Compound	Symmetry	Theory	Energy of mixing from BN and BP in the F-43m structure [meV/atom]
tetragonal B₂PN	P4̄m2, #115	SCAN	560.4